Calculations on the (010) surface of PrAsTe (Pnma) (4.1 Å film) with PBEsol yield a surface energy γ of 0.79 J m⁻².
Calculations on orthorhombic Ca₂SnSe₄(010) surface (Pbam, No. 55) (film thickness 11.7 Å) with r2SCAN yield a surface energy γ of 0.62 J m⁻².
With MACE-MPA-0 (machine-learned potential), we obtain for the (010) surface of Cu2HgGeS3Se (Cm) (11.7 Å film) a surface energy γ of 0.42 J m⁻².
Calculations on orthorhombic Y₂Ni₂Ga(010) surface (Immm, No. 71) (film thickness 13.2 Å) with r2SCAN yield a surface energy γ of 1.41 J m⁻².
With PET-OMat-S (machine-learned potential), we obtain for the (010) surface of La6ZnIn5 (Cmmm) (16.4 Å film) (remark: doubtful: the cells may differ in a second way, such as a distortion that only some of them made, so their differences needn't come from the stated change) a surface energy γ of 0.65 J m⁻².
With rMS-RPBEl, we obtain for tetragonal ordered InP₀.₅Sb₀.₅(110) surface (I4̄2d, No. 122) (film thickness 6.6 Å) (remark: doubtful: it includes the strain energy of another functional's geometry) a surface energy γ of 0.43 J m⁻².
Calculations on tetragonal Ru₂AuAl₃(110) surface (P4/mmm, No. 123) (film thickness 8.7 Å) with r2SCAN yield a surface energy γ of 1.85 J m⁻².
With TM, we obtain for the (110) surface of monoclinic HfO2 (P21/c) (7.2 Å film) (remark: doubtful: it includes the strain energy of another functional's geometry) a surface energy γ of 1.61 J m⁻².